First-principles data

Compound & System & Theory & Remark & Isotropic ¹¹⁵In HFCC [MHz] & Smallest-magnitude eigenvalue of the In-115 hyperfine matrix [MHz] & Principal value of A(¹¹⁵In) with the second-largest magnitude [MHz] & ¹¹⁵In hyperfine interaction along the principal axis of strongest coupling [MHz] \\
\hline
InGaZnO₄ quenched into the amorphous state at 270 K ps⁻¹ & In atom (neighbours O at 2.02, 2.03, 2.15, 2.32 and 2.42 Å; nearest metal In at 3.12 Å; 2.77 Å from the defect) at an O vacancy (charge +1; the missing O was bonded to 3 In and 1 Ga; nearest metals In at 2.1 Å, In at 2.3 Å, Ga at 2.7 Å, In at 2.8 Å and In at 3.6 Å) & LAK on r²SCAN geometries & not checked against measurements; a learned potential made the glass; it may ionize in a larger cell; the isotropic part lacks core polarization; this form is never the stable one in HSE06 & 182 & 180 & 183 & 184 \\